With PBEsol+SOC, we obtain for Y2Co5Sb2 in P4/mmm a density of states within about 0.2 eV of the Fermi energy of 0.933 states/eV per atom, a maximum site-projected spin moment of 1.381 μB and a maximum absolute local orbital moment of 0.068 μB.
Calculations on Ga₂Co₂Ge in P-3m1 ((0001) plane strained biaxially by -1%) with BLYP yield a density of states within about 0.2 eV of the Fermi energy of 0.617 states/eV per atom.
With r2SCAN meta-GGA, we obtain for Mo2WIn3O12 in C2/m an average volume per atom of 12.1 Å^3/atom.
Calculations on Co₄V₃TiGe₄ in Pm with r2SCAN meta-GGA yield an E_form of -0.33 eV per atom.
With HSE06+D3(BJ), we obtain for NbZr₂Hf₂S₁₀ in P3m1 ((0001) plane strained biaxially by -0.5%) a density of states within about 0.4 eV of the Fermi energy of 0.127 states/eV per atom.
Calculations on SnCa₂O₄ in Pbam ((100) plane strained biaxially by +3%) with DFT (PBEsol) yield a computed energy gap of 2.62 eV. In the lab, unstrained SnCa2O4 (Pbam) shows a band gap of 5.05 eV.
With DFT (PBEsol), we obtain for MnAg₂MgO₄ in P2/m ((001) plane strained biaxially by -1.5%) a maximum site-projected spin moment of 2.504 μB, an E_strain of 4.318 meV/atom and a mean in-plane stress σ_∥ (positive = tensile) of -4.086 GPa.
With DFT (PBEsol), we obtain for ordered Hg₀.₇₅Zn₀.₂₅Te in Fmm2 an average volume per atom of 32.7 Å^3/atom.
Calculations on Ga2TeS in P-3m1 (P-3m1 order with 17% unlike pairs) with evGW0@r2SCAN yield a computed energy gap of 1.12 eV.
With DFT-LDA, we obtain for Pt₂SnS₂Se₄ in P3m1 (uniaxial strain ε = +0.75% along [0001]) a density of states within about 0.2 eV of the Fermi energy of 0.113 states/eV per atom.
Calculations on Co4Ni in Immm with EAM (force field) (remark: without LO-TO splitting) yield a highest optical phonon frequency at Γ of 321 1/cm.
Calculations on NiSiP₂ in Ima2 with r2SCAN meta-GGA yield an average volume per atom of 16.7 Å^3/atom.